formula & symmetry & system & method & remark & energy of substitution [eV] \\
\hline
α-Si$_3$N$_4$ & - & C$_\text{N}$ center (site 4 of 4), 1 in 16 & r2SCAN & doubtful: it includes the strain energy of another functional's geometry & 3.87 \\
ZrGeO$_4$ & F222 & N$_\text{O}$ center (3-fold site), under +1.5% of biaxial strain in the (110) plane (on the ordered crystal's own axes), 1 in 20 & r2SCAN & doubtful: it includes the strain energy of another functional's geometry & 5.36 \\
Ba$_2$ZrPbO$_6$ & Fm-3m & La$_\text{Ba}$ center, 1 in 8 & PET-OMat-S (machine-learned potential) & - & -1.13 \\
ordered Sn$_{0.125}$Ge$_{0.875}$ & P3m1 & Bi$_\text{Sn}$ center, 1 in 4 & LDA & doubtful: it includes the strain energy of another functional's geometry & 0.85 \\
WMoTe4 & Cm & Cr substituting for W, 1 in 6 & r2SCAN+rVV10 & - & 0.02 \\
La2O3 & C2/m & Cl substituting for O (12-fold site), under -4.5% of biaxial strain in the (11-20) plane, 1 in 15 & SevenNet-0 (machine-learned potential) & - & 2.84 \\
B2 NiAl & - & Ga$_\text{Al}$ center, 1 in 16 & PBEsol & - & 0.51 \\
hexagonal ReB$_2$ & P6$_3$/mmc & Al$_\text{B}$ center, 1 in 16 & LDA & doubtful: it includes the strain energy of another functional's geometry & 3.49 \\
SrAg$_2$ & Imma & Hf$_\text{Sr}$ center, 1 in 8 & SevenNet-l3i5 (machine-learned potential) & - & 2.56 \\
spinel LiZnNbO$_4$ & - & Ti$_\text{Nb}$ center, 1 in 4 & MACE-MPA-0+D3(BJ) (machine-learned potential) & - & -0.41 \\
SnSSe & P1 & Al substituting for Sn (next to 5 S and 1 Se), 1 in 8 & PBE+D3(BJ) & - & -0.49 \\
Ti$_4$C$_3$N & Pm-3m & Cl$_\text{C}$ center, 1 in 12 & PBEsol & doubtful & 1.01 \\
ordered InAs$_{0.5}$Sb$_{0.5}$ & P-4m2 & Te$_\text{As}$ center, 1 in 8 & r2SCAN+rVV10 & - & 0.33 \\
6H-SiC & P63mc & B substituting for C (site 3 of 3), 1 in 24 & PBE & - & 2.06 \\
8H-ZnS & P63mc & Te substituting for S (site 1 of 4), 1 in 24 & SevenNet-0 (machine-learned potential) & - & 1.19 \\
Ga2PAs & Pm & Si substituting for As (site 1 of 3), 1 in 6 & PBEsol & doubtful & 1.35 \\
LiCaSn & P-6m2 & Zn$_\text{Li}$ center (3-fold site), 1 in 12 & PET-OMat-S (machine-learned potential) & - & 0.02 \\
Cd$_5$Hg$_2$SeTe$_6$ & Imm2 & P$_\text{Te}$ center (site 1 of 3), 1 in 12 & r2SCAN & - & 1.53 \\
ordered W$_{0.5}$Mo$_{0.5}$SiC$_2$ & P3m1 & Al$_\text{Si}$ center (site 1 of 2), 1 in 8 & PET-OMAD-S (machine-learned potential) & - & 0.75 \\
ordered Mg$_{0.5}$Zn$_{0.5}$SnO$_3$ & R3 & Bi$_\text{Zn}$ center, 1 in 4 & PBEsol & - & 2.38 \\
HfTaC$_2$ & R-3m & B$_\text{C}$ center, 1 in 14 & PBE & - & 0.48 \\
ZrSnSSe3 & P3m1 & P substituting for S, 1 in 4 & LAK & doubtful: it includes the strain energy of another functional's geometry & 3.01 \\
B1 SrTe & - & I$_\text{Te}$ center, 1 in 16 & PBE & doubtful & 0.67 \\
MgZnTe2 & R3m & Ga substituting for Zn (site 1 of 2), 1 in 8 & r2SCAN+D3(BJ)-ATM & doubtful: it includes the strain energy of another functional's geometry & 1.24 \\